DFT results

PbMg (Pmma, orthorhombic), (100) face, 13.3 Å film
functional: PBE+D3(BJ)
remark: doubtful: it includes the strain energy of another functional's geometry
surface energy γ: 0.6 J/m^2

MgSiO₃ (Imm2, orthorhombic)
functional: PBE0@PBE
calculated maximum gap around the Fermi energy: 7.029 eV
calculated occupied-unoccupied gap: 7.029 eV
experiment: MgSiO3 (enstatite, Pbca): band gap = 8.8 eV (300 K, normal-incidence specular reflectance)

CaCdF4 (C2/m), (100) surface, 12.5 Å film
functional: HSE06@PBE
VBM depth below vacuum: 9.7 eV

BP, (110) slab, about 11 Å thick, with As for the outermost P
functional: PBE0@PBE
EA: 4.2 eV

In2Ga2AlP5 (Cm), Mg substituting for In (site 1 of 2), 1 in 6
functional: SevenNet-0 (machine-learned potential)
substitutional energy: -0.4 eV

As2Se3 (C2/m)
functional: PET-OMat-S (machine-learned potential)
remark: doubtful: it includes the strain energy of another functional's geometry
ΔHf: -0.1 eV per atom
experiment: As2Se3 (rhomb): formation enthalpy = -102.5 kJ/mol (298 K)

rock-salt TiN (Fm-3m), (110) surface, 10.4 Å film
functional: PBE
remark: doubtful: it includes the strain energy of another functional's geometry
surface energy γ: 2.7 J/m^2

MoSTe (R3m)
functional: PBE+D3(BJ)
mh* (harmonic average over directions): 0.853 m_0